First-principles data

When Na5Ge2 (space group R-3m) is calculated with SevenNet-0 (machine-learned potential), the formation energy is -0.09 eV/atom.